Relaxed structures from a DFT study of CH3Br adsorbed on W(110)

They can include metastable forms and reference structures, such as a clean host or a free molecule. Learned potentials proposed many of the starting structures, and made any amorphous part.

A slab (BrCH3W64), relaxed in rev-vdW-DF2 with the first 32 atoms held:
69
Lattice="10.9878 0 0 -3.6626 10.3594 0 0 0 25" pbc="T T F"
W 0 0 6
W 2.747 0 6
W 5.494 0 6
W 8.241 0 6
W -0.916 2.59 6
W 1.831 2.59 6
W 4.578 2.59 6
W 7.325 2.59 6
W -1.831 5.18 6
W 0.916 5.18 6
W 3.663 5.18 6
W 6.41 5.18 6
W -2.747 7.769 6
W 0 7.769 6
W 2.747 7.769 6
W 5.494 7.769 6
W 0.916 1.295 8.243
W 3.663 1.295 8.243
W 6.41 1.295 8.243
W 9.156 1.295 8.243
W 0 3.885 8.243
W 2.747 3.885 8.243
W 5.494 3.885 8.243
W 8.241 3.885 8.243
W -0.916 6.475 8.243
W 1.831 6.475 8.243
W 4.578 6.475 8.243
W 7.325 6.475 8.243
W -1.831 9.064 8.243
W 0.916 9.064 8.243
W 3.663 9.064 8.243
W 6.41 9.064 8.243
W 5.492 0.001 10.483
W 8.245 0 10.495
W 10.98 -0.001 10.495
W -0.918 2.599 10.483
W 1.833 2.59 10.487
W 4.58 2.59 10.489
W 7.333 2.585 10.493
W -1.833 5.182 10.487
W 0.915 5.18 10.492
W 3.663 5.18 10.492
W 6.411 5.178 10.488
W -0.001 7.769 10.488
W 2.743 7.769 10.485
W 5.495 7.764 10.49
W 8.233 7.773 10.492
W -0.912 10.357 10.48
W 0.943 1.315 12.622
W 3.629 9.04 12.628
W 3.671 1.291 12.658
W 6.393 1.285 12.657
W 9.136 1.313 12.698
W 0.003 3.895 12.655
W 2.749 3.889 12.663
W 5.497 3.883 12.658
W 8.243 3.882 12.658
W -0.918 6.476 12.658
W 1.829 6.472 12.663
W 4.575 6.464 12.657
W 7.326 6.478 12.66
W 6.439 9.044 12.699
W -1.824 9.076 12.656
W 0.906 9.064 12.66
Br 5.693 10.306 15.017
H 0.833 0.403 15.58
C -0.05 0.515 16.219
H -0.262 1.552 16.491
H 7.259 10.182 17.065

A slab (BrCH3W64), relaxed in rev-vdW-DF2 with the first 32 atoms held:
69
Lattice="10.9878 0 0 -3.6626 10.3594 0 0 0 25" pbc="T T F"
W 0 0 6
W 2.747 0 6
W 5.494 0 6
W 8.241 0 6
W -0.916 2.59 6
W 1.831 2.59 6
W 4.578 2.59 6
W 7.325 2.59 6
W -1.831 5.18 6
W 0.916 5.18 6
W 3.663 5.18 6
W 6.41 5.18 6
W -2.747 7.769 6
W 0 7.769 6
W 2.747 7.769 6
W 5.494 7.769 6
W 0.916 1.295 8.243
W 3.663 1.295 8.243
W 6.41 1.295 8.243
W 9.156 1.295 8.243
W 0 3.885 8.243
W 2.747 3.885 8.243
W 5.494 3.885 8.243
W 8.241 3.885 8.243
W -0.916 6.475 8.243
W 1.831 6.475 8.243
W 4.578 6.475 8.243
W 7.325 6.475 8.243
W -1.831 9.064 8.243
W 0.916 9.064 8.243
W 3.663 9.064 8.243
W 6.41 9.064 8.243
W 5.486 0.004 10.492
W 8.24 0 10.488
W 10.984 -0.001 10.486
W 1.836 2.59 10.495
W 4.571 2.589 10.495
W 7.328 2.587 10.48
W 10.07 2.591 10.483
W -1.829 5.18 10.489
W 0.924 5.175 10.493
W 3.66 5.189 10.483
W 6.411 5.18 10.487
W -2.747 7.769 10.492
W 0.001 7.768 10.488
W 2.745 7.772 10.487
W 5.494 7.77 10.492
W -0.915 10.353 10.489
W 0.883 1.27 12.628
W 5.52 3.904 12.622
W 3.692 1.274 12.699
W 6.418 1.307 12.656
W 9.147 1.295 12.66
W -0.017 3.874 12.658
W 2.727 3.903 12.698
W 8.249 3.881 12.658
W -0.913 6.472 12.658
W 1.833 6.472 12.658
W 4.582 6.485 12.655
W 7.328 6.479 12.664
W -1.834 9.054 12.656
W 0.916 9.068 12.659
W 3.661 9.066 12.658
W 6.407 9.062 12.663
Br 2.948 2.533 15.015
H 5.416 2.983 15.574
C 4.535 3.086 16.218
H 4.324 4.118 16.508
H 4.524 2.38 17.053
